According to rev-vdW-DF2, BHOC(CH3)(CHC(CH3)(O))* on Ni(111) has a shortest bond from adsorbate B to surface Ni of 1.98 Å, a shortest bond from adsorbate H to surface Ni of 1.64 Å, a shortest bond from adsorbate C to surface Ni of 2.00 Å, a shortest bond from adsorbate O to surface Ni of 1.98 Å, a B-H bond length within the adsorbate of 1.33 Å and a B-O bond length within the adsorbate of 1.38 Å.

According to RPBE, the BH3/NiSi(010) adsorption system, bare substrate, Pnma axes with b < a and b < c (coverage 0.89 per nm², intact) (remark: the thin slab distorts; the surface is metastable, as it has a lower form) has a shortest bond from adsorbate B to surface Ni of 2.16 Å.

At the vdW-DF2 level, BF3 on an initially clean (110) surface of NiAl (coverage 1.08 per nm², intact) shows a shortest bond from adsorbate B to surface Ni of 2.10 Å.